Calculated properties

[DFT (r2SCAN)] amorphous In-Ga-O with In:Ga = 2:1, O atom (bonded to 2 In and 1 Ga; 3.89 Å from the defect) at an O vacancy holding one H (charge +1; as H on metal; the missing O was bonded to 1 In and 2 Ga; nearest metals Ga at 1.9 Å, Ga at 2.5 Å, In at 2.6 Å, In at 2.9 Å and Ga at 3.6 Å) (remark: not checked against measurements; a learned potential made the glass; without the cell's charged background, about 0.2 eV higher per unit of positive charge; with the core hole its sign may differ): initial-state contribution to the O 1s binding energy shift from the average over O atoms in the defect-free film = -0.24 eV, initial-state O 1s core-level shift (CLS) from the same atom's binding energy in the pristine structure = -0.03 eV
[HSE06-D3(BJ)//r2SCAN+rVV10] Si(100)-(2×1), with one H on each dimer atom, etch step (*Si)2(*SiH)Si• + SF4(g) → (*Si)2(*SiH)SiF + SF3(g) (the dangling bond taking F from SF4), 1.18 nm² cell (remark: not checked against measurements; a structure isn't fully relaxed): ΔE (separated reactants → separated products) = -1.65 eV
[harmonic transition-state theory on r2SCAN+rVV10//rev-vdW-DF2] the reaction Si3H8* → SiH3SiH2* + SiH3* on Ni-terminated δ-Ni2Si(100) (axes b < a < c) precovered with 13.4 Si per nm², 1.05 nm² cell (remark: the same calculation in rev-vdW-DF2 missed its lab check on clean surfaces' barriers; the surface itself rearranges): decadic logarithm of the forward rate coefficient in s⁻¹ at 200 °C = 6.8, decadic logarithm of the forward rate coefficient in s⁻¹ at 300 °C = 7.6, decadic logarithm of the forward rate coefficient in s⁻¹ at 400 °C = 8.3, log10 k_b (s⁻¹ per site, unit coverages) at 300 °C = -9.7, common logarithm of the reaction probability per molecule striking the surface from the gas at 300 °C = -4.0
[DFT (r2SCAN)] a-Ga2O3, Ga atom (bonded to 5 O; to 6 O without the defect; 2.18 Å from the defect) at an O vacancy (charge 0; the missing O was bonded to 4 Ga; nearest metals Ga at 1.2 Å, Ga at 1.7 Å, Ga at 2.2 Å, Ga at 2.5 Å and Ga at 3.5 Å) (remark: not checked against measurements; a learned potential made the glass; with the core hole its sign may differ): initial-state contribution to the Ga 1s binding energy shift from the average over Ga atoms in the defect-free film = 0.20 eV, initial-state Ga 1s core-level shift (CLS) from the same atom's binding energy in the pristine structure = 0.39 eV
[hybrid DFT (HSE06)] Si2N2O in Cmc2_1, hafnium diffusing interstitially, path: the lowest for long-range travel along one line, charge +2 (remark: the supercell may bias an open shell's anisotropy; not checked against measurements): lowest principal value of the migration dipole tensor, P_saddle − ⟨P_ground⟩ with the ground state averaged over its orientations (positive when it dilates the lattice) = -2.1 eV, second-largest eigenvalue of the migration dipole tensor P_sad − ⟨P_gs⟩, ground state averaged over its orientations, positive sign for dilation = 4.3 eV, max. principal value of the migration dipole tensor, transition state minus orientational average of the ground state (> 0 for expansion) = 8.0 eV
[a mean-field microkinetic model on optB88-vdW//rev-vdW-DF2 (worse than guessing on published processes)] thermal ALD of Mo5Si3 on Si-terminated Mo5Si3(110) from Mo(CO)6, then SiH4, then H2, doses: 10 Pa for 2 s then 100 Pa for 10 s then 100 Pa for 10 s, with 5 s purges (remark: this model missed its lab check; growth from the precursor alone may be false; the model has no sink for the precursor's carbon, so any that stays limits growth; no growth of Mo5Si3, with solid SiC favoured; that may be false, as this functional puts deposition too far uphill): net growth per cycle (GPC) of Mo at 100 °C = 0.00 atoms/nm², net growth per cycle (GPC) of Si at 100 °C = 0.00 atoms/nm², net growth per cycle (GPC) of Mo at 200 °C = 0.013 atoms/nm², net growth per cycle (GPC) of Si at 200 °C = 0.026 atoms/nm²
[DFT (r2SCAN)] Ta2N in P-31m, Ar at a vacancy trap on the Ta sublattice, Ar coordinated by 4 N and 5 Ta, vacancy formation energy included, Ar referenced to Ar gas and removed Ta to elemental Ta (remark: not checked against measurements): dissolution energy neglecting zero-point vibrations = 7.90 eV, E_sol (with ZPE) = 7.95 eV
[r2SCAN on HSE06 geometries] wurtzite AlN in P63mc, Mn on Al's site, charge 0, spin 2, about C3v symmetry, nucleus: Al with 4 N at 1.89 to 1.90 Å, 4.35 Å from the atom with the most spin, mean of 3 alike: ²⁷Al nuclear quadrupole coupling constant (NQCC) = 1.57 MHz, spin-up minus spin-down electron count in the atom's Voronoi cell = 0.000 electrons
[hybrid DFT (HSE06)] wurtzite GaN in P6_3mc, scandium dopant on a gallium site complexed with an arsenic dopant on a nitrogen site, charge +2, spin 1, about Cs symmetry, nucleus: Ga with 3 N at 1.89 to 1.91 Å and 1 As at 2.41 Å, 2.41 Å from the atom with the most spin, mean of 2 alike (remark: the isotropic part lacks core polarization): A_iso(⁶⁹Ga) = -80.7 MHz, b(⁶⁹Ga) (axial hf term, A∥ = a + 2b) = 14.7 MHz
[LDA on r2SCAN+rVV10 geometries] isolated HfO2(011) slab of 5 cation layers cleaved from the bulk polar orthorhombic Pmn21 phase, hkl in the 3.4 × 5.1 × 3.8 Å cell setting, NH-for-O substitution at 2 per 43 Å² on each face (remark: not checked against measurements; includes the effect of the field from its faces' net charge; it may have no barrier to the lower form; rough, as the bare film leaves this phase; only metastable): formation energy per NH replacing one O of the pristine slab, using NH3 and producing H2O (negative if favorable) = 1.828 eV
[ωB97M-V/C-PCM//B3LYP-D4] the aqueous cleavage of the In-O bond of [In(OH)3-OSi(OH)3]⁻ (a cluster model of a silicate of In) by HF, 3 further explicit waters, etchant at 1 mol/L, a path on which the metal first binds the new group (remark: this method missed its lab check; includes the metal's uptake of water; the metal may hold too few waters; forms with a further bridge, which can be much lower, were left out): activation free energy from the separated reactants to the first transition state (In–F bond formation) at 25 °C = -19.1 kJ mol⁻¹, relative Gibbs energy of TS2 (2 H transfers, 25 °C, separated reactants = 0) = -25.0 kJ mol⁻¹, relative Gibbs energy of TS3 (In-O scission, 25 °C, separated reactants = 0) = -26.6 kJ mol⁻¹
[optB86b-vdW] an antiparallel bilayer of PtS2 sliding from AbC AcB to AbC BaC stacking, under a vertical pressure of 1 GPa, sites lettered from the bottom, anions in capitals (remark: not checked against measurements): interlayer shear strength = 770 MPa
[DFT (r2SCAN)] Ru in P6_3/mmc, ordered Cr-for-Ru substitution (1 per 16 Ru sites), neutral Ru15Cr supercell, space group P-6m2, uniaxial tension along [0001], all other stress components relaxed: bond length d of the most stretched Ru–Ru pair at a tensile strain of 0% = 2.641 Å, bond length d of the most stretched Ru–Ru pair at a tensile strain of 1% = 2.658 Å, bond length d of the most stretched Ru–Ru pair at a tensile strain of 2.5% = 2.684 Å, bond length d of the most stretched Ru–Ru pair at a tensile strain of 5% = 2.730 Å, bond length d of the most stretched Ru–Ru pair at a tensile strain of 7.5% = 2.792 Å, bond length d of the most stretched Ru–Ru pair at a tensile strain of 10% = 2.904 Å
[TASK] Ga dangling bond (backed by three As) with Ge in place of the Ga near the interface of Al2O3 on In0.5Ga0.5As(110), 0.8 Å into In0.5Ga0.5As from interface 2, the lower-side (110) In0.5Ga0.5As–Al2O3 interface (remark: one site in one model; one charge is only metastable; the same calculation in HSE06 missed its lab check): +2/+1 trap level above the In0.5Ga0.5As valence band edge = -0.23 eV
[PBE0-D3(BJ)/SMD//B3LYP-D4 with no outer waters] aqueous conversion of [Cu(C6H18N4)]⁺ (roughly tetrahedral, singlet, ligand bound by 4 amine N) to [Cu(C6H18N4)(H2O)]⁺ (tetrahedral, singlet, ligand bound by 3 amine N), balanced by liquid water; ligand, in any protonation state: triethylenetetramine (remark: not checked against measurements): ΔG° at 25 °C = 31.5 kJ mol⁻¹
[rev-vdW-DF2] PtSSe/PtS2 heterobilayer (top/bottom) in AbC/AcB stacking, upper layer S-Pt-Se bottom to top, site letters run upward, cations lowercase and anions uppercase, layers constrained to equal in-plane lattice constants (remark: not checked against measurements): VB edge position relative to E_vac on the upper side = -5.177 eV, E_CBM − E_vac (top side) = -4.372 eV
[PBEsol on r2SCAN+rVV10 geometries] freestanding (100)-oriented tetragonal Hf0.5Zr0.5O2 (P42/nmc) thin film with a thickness of 8 cation layers, indices based on a 3.6 × 3.6 × 5.2 Å unit cell, layered Hf/Zr ordering, 2 adsorbed H2O per face, 37 Å² surface cell (remark: the same calculation in r2SCAN+rVV10 missed its lab check; the bare film is only metastable): adsorption energy per H2O relative to the bare film (negative if favorable) = -1.695 eV
[DFT (PBEsol)] bare Al(111), band of the rock of CH3 bonded to N (the 3rd highest in wavenumber of 4 such; 2 modes per cell) at the reacting site after the step SiMe3(NMe2) → SiMe3* + NMe2*, 1.1 nm² cell (remark: such values missed their lab check in r2SCAN+rVV10; the product may have lower forms): harmonic freq. (intensity-weighted avg.) = 1035 1/cm
[DFT (r2SCAN)] intact O2 molecule in the interstitial space of amorphous In–Ga–Zn oxide (In/Ga/Zn = 2/1/2) (remark: a learned potential made the glass; not checked against measurements, and a related check on crystals missed): void-adjacent-site standard deviation of the effective U = 0.42 eV
[PBE0-D3(BJ)/SMD//B3LYP-D4] the aqueous cleavage of the Ge-O bond of Ge(OH)3-OGe(OH)3 (a cluster model of GeO2) by oxalic acid, 3 further explicit waters, etchant at 1 mol/L, associative path (remark: this method missed its lab check): ΔG_TS4 relative to the sum of the isolated reactants (H transfer, T = 25 °C) = 19.2 kJ mol⁻¹, ΔG_IM4 relative to the sum of the isolated reactants (adduct, T = 25 °C) = 15.5 kJ mol⁻¹, Gibbs free energy of the fifth transition state (2 H transfers) relative to the separated reactants at 25 °C = 26.6 kJ mol⁻¹, Gibbs free energy of the fifth intermediate (adduct) relative to the separated reactants at 25 °C = 21.5 kJ mol⁻¹, ΔG_PC relative to isolated reactants (T = 25 °C) = 8.1 kJ mol⁻¹
[DFT (PBEsol)] diffusion of the pair of substitutional W and a vacancy on Rh sites in bulk CsCl-type RhAl (remark: not checked against measurements): barrier to migration = 3.74 eV
[ωB97X-D3(BJ)] ligand-exchange pathway from BH2CH3 + SiH4 to BH3 + SiH3CH3 in the gas phase: B–C interatomic distance for the bond that reacts in the first reactant = 1.56 Å, Mayer bond order (MBO) of the reactive B–C bond in the first reactant = 1.16, Hirshfeld partial charge on the B atom of the first reactant = 0.18 e, length of the silicon–hydrogen bond that reacts in the second reactant = 1.48 Å, Mayer bond order (MBO) of the reactive Si–H bond in the second reactant = 0.96, Hirshfeld atomic charge q(Si) in the second reactant = 0.29 e
[harmonic transition-state theory on r2SCAN+rVV10//rev-vdW-DF2] Si2Cl6* → SiCl2SiCl3* + Cl* step on Si-terminated TaSi2(10-12) at a CH3O precoverage of 6.5 nm⁻², slab cell with a surface area of 1.53 nm² (remark: the same calculation in rev-vdW-DF2 missed its lab check on clean surfaces' barriers; the surface itself rearranges; the barrier may be too low, as DFT didn't follow the whole path; may be too fast, as any rise to the separated fragments isn't counted): decadic logarithm of the forward rate coefficient in s⁻¹ at 200 °C = -2.4, decadic logarithm of the forward rate coefficient in s⁻¹ at 300 °C = 0.4, decadic logarithm of the forward rate coefficient in s⁻¹ at 400 °C = 2.3, log10 γ (reaction probability per gas-phase collision with the surface, no blocking by the layer, 300 °C) = -13.4
[RPBE//rev-vdW-DF2] cyclo[CH2CH2CH2CHCH2CH2CHCH] on the Al/Cu-terminated η2-CuAl(001) surface (b < c < a setting) (remark: the same calculation in rev-vdW-DF2 missed its lab check): energy of formation from CH4(g) and H2(g) = 8.75 eV
[r2SCAN+rVV10] bare MgO(100) surface, ligand transfer O* + NbCl5 → O-NbCl4* + Cl*, which hands Cl to a top Mg atom (originally bonded to 5 O), 1.41 nm² slab cell (remark: not checked against measurements; a higher saddle may lie on the way; the ligand ends on another atom; the saddle may be that of another motion): activation barrier relative to the adsorbed state = 1.49 eV, apparent activation barrier relative to the separated reactants = -1.20 eV, reverse activation energy = 0.19 eV
[hybrid DFT (HSE06)] h-BN, nitrogen vacancy defect complexed with a beryllium dopant on a boron site, at the measured lattice, charge -1, spin 1/2, about C2v symmetry, nucleus: N with 3 B at 1.43 to 1.47 Å, 1.47 Å from the atom with the most spin, mean of 2 alike: site-projected net spin of p character (PAW sphere) = -0.005 electrons
[RPBE//rev-vdW-DF2] reaction RuCp2* → Ru(cyclo[CCHCHCHCH])(Cp)* + H* on Al-terminated RuAl(100) precovered with 6.2 CH3 per nm², slab cell with a surface area of 1.61 nm² (remark: the reactant is unbound in this method, so this means little): intrinsic activation energy of the surface step, from the adsorbed reactant = 1.75 eV
[LAK on r2SCAN geometries] amorphous Ga-Zn-O with Ga:Zn = 1:5, Ga atom (bonded to 4 O; 3.41 Å from the defect) at interstitial H (charge -1; as H on metal; nearest metals Zn at 1.7 Å, Zn at 1.8 Å, Zn at 2.9 Å, Zn at 3.0 Å and Ga at 3.1 Å) (remark: such values missed their lab check; a learned potential made the glass; usually not the lowest form at this charge): ⁷¹Ga NMR quadrupolar coupling parameter C_Q = 16.3 MHz
[optB88-vdW//rev-vdW-DF2] Rh(acac)3* ⟶ Rh(CH3C(O)CHC(CH2)O)(acac)2* + H* over Rh(211) at a precoverage of 5.6 NH nm⁻², 1.78 nm² cell, acac: acetylacetonate (remark: the same calculation in rev-vdW-DF2 missed its lab check on clean surfaces' barriers): intrinsic activation energy of the surface step, from the adsorbed reactant = 0.74 eV
[r2SCAN with HSE06 band edges] α-quartz GeO2 in P3_121, rhodium dopant on a germanium site (remark: less sure for a partly filled d or f shell; the host's gap may be too narrow): (+1/+2) level relative to the valence band maximum = 0.98 eV, (+1/+2) level's depth below the conduction band minimum = 4.51 eV, (0/+1) level relative to the valence band maximum = 2.51 eV, (0/+1) level's depth below the conduction band minimum = 2.98 eV, (-1/0) level relative to the valence band maximum = 3.85 eV, (-1/0) level's depth below the conduction band minimum = 1.63 eV
[r2SCAN ΔSCF on HSE06 geometries] orthorhombic Hf0.5Zr0.5O2(100) film on an amorphous SiO2 substrate, Si atom (bonded to 3 O at 1.60 to 1.68 Å and 1 Si at 2.34 Å; 3.3 Å from the defect's centre; 1.2 Å into the amorphous SiO2 from the interface) at an O vacancy with added Cl (charge -1; 0.1 Å into the amorphous SiO2 from the interface) in a stack (remark: atoms' shifts narrowly missed their lab check; one small model of the interface; the alloy is an ordered stand-in; includes a wider rearrangement of the stack; atoms move off their sites; the frozen core made Si's shifts 12% too large in test molecules): silicon 2p binding energy minus its average over the interior of the amorphous SiO2 lacking the defect = -1.19 eV
[r2SCAN on HSE06 geometries] α-Al2O3, oxygen vacancy defect complexed with a calcium dopant on an aluminum site, charge 0, spin 1/2, about C1 symmetry, nucleus: O with 4 Al at 1.87 to 1.98 Å, 3.28 Å from the atom with the most spin (remark: in a test radical the isotropic part was over 25% off the all-electron value): ¹⁷O hyperfine coupling (A_xx + A_yy + A_zz)/3 = -41.1 MHz, anisotropic part b of the ¹⁷O hyperfine interaction (A∥ = a_iso + 2b) = -6.85 MHz